Computed values

NaCu2SbS4 (I-42m, no. 121) by r2SCAN => ΔHf -0.49 eV atom⁻¹
NaLiI2 (Pmn21) by r2SCAN => ΔHf -1.40 eV atom⁻¹
Ca2O(OH)2 (R-3m, no. 166) by r2SCAN+rVV10 => ΔHf -2.39 eV atom⁻¹
CdCN2 (R-3m, no. 166) by r2SCAN+D4 => ΔHf -0.05 eV atom⁻¹
K2NbO3(OH) (P1, no. 1) by r2SCAN => ΔHf -2.27 eV atom⁻¹
PbSnF6 (P1, no. 1), treated as non-magnetic by r2SCAN => ΔHf -2.69 eV atom⁻¹
CsTaF6 (R3, no. 146), treated as non-magnetic by r2SCAN => ΔHf -3.53 eV atom⁻¹
BaAc2Te2Se (Immm, no. 71) by r2SCAN+rVV10 => ΔHf -1.98 eV atom⁻¹
Cs2LiPS4 (C2/c, no. 15) by r2SCAN => ΔHf -1.21 eV atom⁻¹
KSCl5 (C2, no. 5) by r2SCAN => ΔHf -0.77 eV atom⁻¹
Pr2Ru3Rh3B4 (P6/mmm) by r2SCAN+rVV10 => ΔHf -0.59 eV atom⁻¹
KLaTi2O6 (Amm2, no. 38) by r2SCAN => ΔHf -3.35 eV atom⁻¹
BaPdAl (P2_13, no. 198) by r2SCAN => ΔHf -0.64 eV atom⁻¹
KI2Cl (P2/m, no. 10) by r2SCAN+rVV10 => ΔHf -1.08 eV atom⁻¹
CaAlGe (P-6m2, no. 187) by r2SCAN+rVV10 => ΔHf -0.53 eV atom⁻¹
KNi2CoO6 (Cmcm, no. 63) by r2SCAN+U => ΔHf -1.16 eV atom⁻¹